* ordered Sn0.2Si0.8C (space group I-4m2, tetragonal), neutral tin self-interstitial (Sn_i), 50 atoms per supercell, pure elements as reference: DFT-PBE ΔE_f 10.38 eV